DFT results

| Compound | Space group | Functional | Elastic constant (C11) [GPa] | Elastic constant (C12) [GPa] | Elastic constant (C13) [GPa] | Elastic constant (C33) [GPa] | Elastic constant (C44) [GPa] | Elastic constant (C66) [GPa] |
|---|---|---|---|---|---|---|---|---|
| Rh5NiCr2 | I4/mmm, tetragonal | r2SCAN | 420 | 72.4 | 149 | 320 | 170 | 92.1 |